First-principles data

DFT-LDA predicts that O-deficient, Ga-doped monoclinic Hf0.75Zr0.25O2 (P21/c), 12.5% of cation sites holding Ga and 3.12% of O sites empty for charge neutrality (fully relaxed, single Hf21Zr7Ga4O62 SQS) (remark: not checked against measurements) has a relative energy (polar Pca2_1 phase = 0) of -22.4 meV per formula unit.
r2SCAN+rVV10 gives the band of the umbrella of CH3 bonded to N (4 modes per cell) at the reacting site after the step Hf-O-H* + SiH(NMe2)3 → Hf-O-SiH(NMe2)2* + HNMe2 (earlier: HfCl4 binds at O-H and loses Cl as HCl, then H2O replaces the grafted group's Cl with OH, releasing HCl (three times)) on α-cristobalite SiO2(101) with a single-silanol density of 4.9 nm⁻² (slab model with a cell area of 1.6 nm²) (remark: not checked against measurements; the product may have lower forms) an I_IR per cell (E ⊥ surface) of 0.9 km/mol.
HSE06//r2SCAN+rVV10 predicts that an isolated Ge atom on a single MoSe2 layer (remark: the same calculation in r2SCAN+rVV10 missed its lab check on barriers; functionals disagree on its spin) has an adatom migration barrier for hopping in the most favourable direction of 0.198 eV.
r2SCAN+rVV10 predicts that the reaction Ni* + 2 Cl* + 2 CH3OH(g) → Ni(OCH3)2(g) + 2 HCl(g) at the added Ni atom (originally bonded to 4 Cl) on NiCl2(10-14) plus one NiCl2 unit (in-plane supercell area: 1.44 nm2) (remark: this method missed its lab check on which materials etch) has an overall reaction energy per atom removed of 2.88 eV.